Computed values

cubic silver(110)/orthorhombic lanthanum lutetium oxide (100) interface / r2SCAN+rVV10 / smallest cross-interface atomic separation 2.21 Å / interfacial dipole 0.761 eV
cubic zinc telluride (100) on monoclinic neodymium diselenide (100) / r2SCAN+rVV10 with HSE06 band edges (remark: 4f levels left out) / band offset VBM(ZnTe) − VBM(NdSe₂) 0.428 eV / band offset CBM(ZnTe) − CBM(NdSe₂) 2.02 eV
tantalum disilicide/InGaAs₂(001) metal-semiconductor junction / r2SCAN with HSE06 band edges (remark: this method failed a lab check: a barrier's change between two contacts on one III–V crystal; this method failed a lab check: a barrier's change between two nitrides or other such compounds on Si or Ge) / ΦBn -0.105 eV / ΦBp 0.624 eV
F-43m AlAs(111)A on R3m InSe(0001) / r2SCAN+rVV10 / interfacial work of separation 0.417 J/m^2 / smallest cross-interface atomic separation 2.83 Å / interfacial dipole 0.441 eV
rhombohedral Cr1 V3 (R3̄m) / DFT (r2SCAN) / theoretical density 6.52 g/cm³ / energy above the convex hull of competing phases 13 meV per atom / cohesive energy (E_coh) 4.36 eV/atom / total density of states (TDOS) at EF 0.81 per eV per atom
cubic platinum(111)/rhombohedral barium hexafluorotitanate (112̄0) interface / r2SCAN+rVV10 / smallest cross-interface atomic separation 2.56 Å / interfacial dipole 0.374 eV
cubic barium zirconate (100) on tetragonal lead fluorobromide (001) / r2SCAN+rVV10 with HSE06 band edges / band offset VBM(BaZrO₃) − VBM(PbBrF) 1.69 eV / band offset CBM(BaZrO₃) − CBM(PbBrF) 3.10 eV
interface between tantalum(110) and potassium bromide (110) / r2SCAN+rVV10 (remark: this method failed a lab check: a work of adhesion's change between two substrates) / interfacial work of separation 0.560 J/m^2 / work of adhesion (capped at twice the metal surface energy) 0.561 J/m^2 / Young contact angle θY 143 degrees
IrGe/indium arsenide (110) metal-semiconductor junction / DFT (r2SCAN) / interface energy E_int 0.894 J/m^2
cubic titanium nitride (100)/cubic boron arsenide (100) interface / r2SCAN+rVV10 / smallest cross-interface atomic separation 1.50 Å / interfacial dipole -2.05 eV
cubic tantalum carbide (100)/hexagonal palladium silicide (101̄0) interface / r2SCAN+rVV10 / smallest cross-interface atomic separation 1.99 Å / contact potential difference Φ(TaC) − Φ(Pd₂Si) -0.997 eV
monoclinic lanthanum niobate (110)/rhombohedral magnesium cyanamide (011̄2) interface / r2SCAN+rVV10 / interfacial work of separation 0.608 J/m^2 / smallest cross-interface atomic separation 2.03 Å / interfacial dipole -0.498 eV